Simulation summary

[HISS] SiO2 on strained Si0.75Ge0.25(110), lattice-matched in-plane to Si, Si dangling bond (backed by three Si, a centre of the Pb family) near the interface, 0.9 Å into the Si0.75Ge0.25 from interface 1, total charge -1, reaction: Si-H + H in a bond of the channel → bare Si + H2 (remark: one path at one site in one model; the bonds that change differ from those named; the same calculation in HSE06 missed its lab check): energy of the initial state relative to the neutral dangling bond alone, H2 in the gas and an electron at the conduction edge of Si0.75Ge0.25 = -0.02 eV, energy of the transition state relative to the neutral dangling bond alone, H2 in the gas and an electron at the conduction edge of Si0.75Ge0.25 = 0.88 eV, energy of the final state relative to the neutral dangling bond alone, H2 in the gas and an electron at the conduction edge of Si0.75Ge0.25 = -0.15 eV
[transition-state theory with Eckart tunneling on PW6B95-D3(BJ)//ωB97X-D3(BJ)] gas-phase protolysis Ti(CH3)2Cp2 + N2H4 → Ti(NH2NH)(CH3)2Cp + CpH (remark: the same calculation in ωB97M-V missed its lab check on rates): log10 k_HPL at 100 °C (k in cm³/molecule/s) = -27.4, log10 k_HPL at 200 °C (k in cm³/molecule/s) = -24.6, log10 k_HPL at 300 °C (k in cm³/molecule/s) = -22.8, log10 k_HPL at 400 °C (k in cm³/molecule/s) = -21.4
[HISS + one-dimensional multiphonon theory with HSE06 coupling] wurtzite ZnO in P6_3mc, complex of a hydrogen interstitial and tin replacing zinc, M_tot = 1 μ_B at q = +2, M_tot = 0 μ_B at q = +1 (remark: one charge is never the lowest (negative U); the pair isn't bound at some charges; such values missed their lab check badly, and real capture can be far faster): direct nonradiative multiphonon hole capture cross section at T = 300 K, initial charge state +1 = 8.2e-19 cm²
[B2GP-PLYP-D3(BJ)//ωB97X-D3(BJ)] gas-phase dissociation MnCp(C2Me2)(CO) → Mn(C2Me2)(CO) + Cp, C2Me2: 2-butyne (remark: not checked against measurements; a ground state's spin is unsure; spin-contaminated): D_0 = 3.82 eV
[a mean-field microkinetic model on optB88-vdW//rev-vdW-DF2 (worse than guessing on published processes)] thermal ALD Pt on Pt(111), pulse sequence Pt(CH3)2(CO)2 → O2 → NH3, doses: 10 Pa for 2 s then 100 Pa for 10 s then 100 Pa for 10 s, with 5 s purges (remark: this model missed its lab check; the model has no sink for the precursor's carbon, so any that stays limits growth; saturation is unsure, as dense layers rebuild the surface): lower limit of the ALD temperature window (scanned from 50 to 400 °C) = 200 °C
[r2SCAN+rVV10] P42/nmc tetragonal HfO2 containing 6.25% barium and 6.25% tungsten on the metal sites, stress-free, Hf28Ba2W2O64 SQS supercell, one configuration (remark: not checked against measurements; the tetragonal cell is distorted, and is tetragonal only on average): shortest axis of the pseudocubic unit cell = 5.116 angstrom, middle pseudocubic lattice parameter = 5.140 angstrom, longest pseudocubic lattice constant = 5.198 angstrom
[LAK on r2SCAN geometries] amorphous In-Ga-Zn oxide (In:Ga:Zn = 3:2:1), O atom (bonded to 1 Ga and 2 Zn; 3.74 Å from the defect) at an O vacancy holding one H (charge +1; as H on metal; the missing O was bonded to 2 In and 1 Ga; nearest metals In at 1.9 Å, In at 2.1 Å, Ga at 2.7 Å, Ga at 3.1 Å and Ga at 3.4 Å) (remark: such values missed their lab check; a learned potential made the glass): ¹⁷O quadrupolar coupling constant C_Q = 5.06 MHz
[HSE06 hybrid DFT] diamond cubic Si in Fd-3m, complex of interstitial silicon and a substitutional bismuth impurity, most stable geometry for each charge state: change in charged-state formation energy at EF = VBM, q = -1, hydrostatic ΔV/V = -1.5% = 221 meV, change in charged-state formation energy at EF = VBM, q = -1, hydrostatic ΔV/V = +1.5% = -219 meV, change in defect formation energy at -2% biaxial strain in the (001) plane, most favorable orientation, charge state -1, Fermi level at the VBM = -282 meV, change in defect formation energy at +2% biaxial strain in the (001) plane, most favorable orientation, charge state -1, Fermi level at the VBM = -842 meV, ΔE_form (-1% strain, uniaxial stress ∥ [110], q = -1, EF at VBM, most stable orientation) = -120 meV, ΔE_form (+1% strain, uniaxial stress ∥ [110], q = -1, EF at VBM, most stable orientation) = -233 meV
[ωB97M-V/SMD//B3LYP-D4] the aqueous cleavage of the Ge-Ge bond of GeH3-GeH3 (a cluster model of germanium) by water (helped by H3PO4), 3 further explicit waters, etchant at 1 mol/L, direct path with no adduct (remark: this method missed its lab check): ΔEel(separated reactants → reactant complex) = -24.6 kJ mol⁻¹, electronic energy of the first transition state relative to the separated reactants (Ge-O forms, Ge-Ge breaks and H transfer) = 130.7 kJ/mol, electronic energy of the intermediate (bond cleaved, new group on the center) relative to the separated reactants = 123.3 kJ mol⁻¹, electronic energy of the second transition state (2 hydrogen transfers) with respect to the isolated reactants = 133.8 kJ mol⁻¹, electronic energy ΔE of the product complex referenced to the free reactants = 1.5 kJ mol⁻¹
[HSE06 hybrid DFT] β-Ga2O3, complex of lithium replacing gallium and beryllium replacing gallium, charge -2, spin 1/2, on the Ga site with 4 O at a mean 1.84 Å and the Ga site with 6 O at a mean 2.00 Å, about C1 symmetry, nucleus: O with 3 Ga at 1.86 to 1.95 Å, 2.67 Å from the atom with the most spin: p contribution to the site's PAW-sphere spin magnetisation = 0.051 electrons
[r2SCAN meta-GGA] wurtzite AlN in P6_3mc, complex of hafnium replacing aluminum and beryllium replacing aluminum, most stable geometry for each charge state (remark: its two charges lie on unlike sites or axes; one charge would lose its carrier to a band; not checked against measurements): (+1/0) defect level above the top of the valence band = -0.01 eV, pressure dependence of the (+1/0) level above EV, d(ET − EV)/dP = -19 meV/GPa, shift per unit pressure of the (+1/0) trap depth measured from the conduction band edge, EC − ET = 61 meV/GPa
[harmonic transition-state theory on rev-vdW-DF2] MoF6* → MoF5* + F* on the Si-terminated Mo3Si(110) surface with 3.0 N(CH3)2/nm² preadsorbed, 1.35 nm² surface supercell (remark: this method missed its lab check on clean surfaces' barriers; the layer rearranges into a higher form than its reference, and a lower one may exist; may be too fast, as any rise to the separated fragments isn't counted): log10 of the forward rate constant in s⁻¹ at 200 °C = 6.3, log10 of the forward rate constant in s⁻¹ at 300 °C = 7.3, log10 of the forward rate constant in s⁻¹ at 400 °C = 8.0
[r2SCAN meta-GGA] TaN in P-6m2, brittle cleavage along a (10-10) sheet of B solutes occupying N lattice sites, WC prototype, B coverage 2.95 nm⁻², i.e. 1 B per 4 primitive in-plane cells, charge-neutral supercell, cut through an interplanar gap of 1.70 Å, one face N-terminated and the other Ta-terminated (remark: r2SCAN probably overstates the clean faces' magnetism; the guest affects this cut only indirectly): energy per unit area to pull the two half-crystals rigidly apart by 2.2 Å = 5.930 J m-2, unrelaxed W_sep at large separation = 6.159 J m-2
[HSE06 hybrid DFT] beta-Si3N4 in P6_3/m, complex of a silicon-on-nitrogen antisite and magnesium replacing silicon, 3-fold Si-coordinated N site, mean distance 1.73 Å, total magnetic moment 1 μB for q = +2 and 0 μB for q = +1, metastable configuration for q = +2 (remark: such energies were too low in their lab check): vertical PL energy, conduction band electron captured by the defect at q = +2 = 3.06 eV, vertical excitation energy from the defect level to the CBM, initial charge state +1 = 5.41 eV, photon energy of vertical emission on hole capture at charge +1, if radiative = 0.36 eV, optical ionization energy (vertical) for hole detrapping from charge +2 = 2.71 eV
[DD-PBE0 on r2SCAN geometries] interstitial Zn in amorphous La2O3, EF − E_VBM = Eg/2 (remark: not checked against measurements; a learned potential made the glass): most stable charge state = 2 e
[r2SCAN meta-GGA] Sn substituting for Al at the Σ3 (112)[1-10] symmetric tilt grain boundary in CsCl-type RhAl, one solute atom per 0.87 nm² (remark: not checked against measurements): Rice-Wang change in work of separation per solute atom, solute at its most stable site on either fracture surface (negative if embrittling) = -1.46 eV, work of separation with solute minus that without, per area (solute at the most stable site of either fracture surface) = -0.27 J m-2, solute segregation energy to the free surface of RhAl, substitutional bulk reference, most favourable site on either fracture surface (negative favours segregation) = -2.35 eV
[HISS] interstitial O in amorphous InGaZnO4, at a site where it rests at charge 0 as a peroxide ion, with O bonded to Ga at 1.86 Å, and O bonded to Zn at 2.01 Å, In at 2.15 Å (remark: a learned potential made the glass; not checked against measurements, and a related check on crystals missed; one site in one model; includes a lasting rearrangement of the glass): (0/-2) defect level below the bottom of the conduction band = 1.49 eV
[rev-vdW-DF2] bare Rh(111) surface, ordered monolayer of the thiol C11H22S (R-SH → RS* + ½ H2, R = undec-10-enyl), 4.6 molecules per square nanometre, with 2 in the computational cell (remark: this kind of calculation missed its lab check; such changes were mostly too negative): ΔWF upon coating = -1.42 eV
[r2SCAN meta-GGA] monoclinic HfO2 in P21/c, Ca on Hf's site next to interstitial H, in its lowest form at each charge (remark: not checked against measurements): relaxation volume ΔV_rel of the -1 charge state, Fermi energy at the valence band edge = 9.1 Å^3, Ω_rel for q = -1 with EF at the conduction-band minimum = 8.2 Å^3, strain derivative of the defect formation energy, dE_f/dε, for biaxial tension in the (001) plane, q = -1, EF at the VBM = -176 meV/%, linear coefficient of E_f(ε) for uniaxial stress in the [100] direction, ε > 0 in tension, charge state -1, εF at the VBM = -115 meV/%
[r2SCAN + harmonic transition-state theory] an O vacancy near the interface of HfO2/SiO2 on Si(001) (model 2), 0.5 Å into the amorphous SiO2 from interface 1, the upper (001) face of Si against SiO2, total charge 0, reaction: Si-Si + H2O → Si-OH + H-Si (remark: one path at one site in one model; the bonds that change differ from those named; only H's modes are counted; no tunnelling; not checked against measurements): forward-rate isotope ratio, H over D, at T = 125 °C = 4.5, forward-rate isotope ratio, H over D, at T = 400 °C = 2.6, hydrogen/deuterium rate ratio of the back reaction at 125 °C = 2.1, hydrogen/deuterium rate ratio of the back reaction at 400 °C = 1.7
[r2SCAN-D4/SMD//B3LYP-D4] the aqueous cleavage of the Si-N bond of SiF3-N(CH3)SiH3 (a cluster model of SiCN) by HF with H3O⁺, 3 further explicit waters, etchant at 1 mol/L, its parts already together, associative path (remark: this method missed its lab check): free energy of the pre-reaction complex with respect to the isolated reactants at 25 °C = 32.7 kJ mol⁻¹, Gibbs free energy difference ΔG at 25 °C of transition state 1 (Si-F formation accompanied by H transfer) with respect to the sum of the isolated reactants = 49.3 kJ mol⁻¹, ΔG(INT1, adduct) at 25 °C relative to separated reactants = 28.8 kJ mol⁻¹, free energy of intermediate 2 (an adduct) with respect to the isolated reactants at 25 °C = -29.5 kJ mol⁻¹, product-complex free energy at 25 °C, referenced to the free reactants = -78.0 kJ mol⁻¹
[ωB97X-D3(BJ)] gas-phase Rh(hfac)(CO)2 + Si2H6 oxidative addition yielding Rh(SiH3)2(hfac)(CO)2, hfac: hexafluoroacetylacetonate: ΔS‡ (298 K, 1 bar, singlet path, vs. separated reactants) = -168.7 J/(mol K), zero-point vibrational energy contribution to the enthalpy of activation from separated reactants along the singlet path = 4.1 kJ mol⁻¹
[r2SCAN meta-GGA] N on O's site with added H near the interface of amorphous Al2O3 on β-Ga2O3(-201), site 3.3 Å deep in the β-Ga2O3 layer from interface 1 (remark: one site in one model; not checked against measurements): passivation reaction energy (negative if exothermic) exchanging atoms with H2 molecules (Fermi level at mid-gap of β-Ga2O3) = -2.15 eV
[r2SCAN on r2SCAN+rVV10 geometries] bare Mo(110), surface Mo atom (bonded to H and 10 Mo, and to Al of the adsorbate; level with the adsorbate-free surface's top heavy atom; one of 3 alike) beside intact adsorbed AlH3(NMe3), coverage 0.89 per nm² (remark: at best metastable, as a reacted form is lower): atoms-in-molecules (AIM) charge on Mo in the ground state = 0.00 e, Mo Bader charge (core-hole state, incl. hole charge) = -0.49 e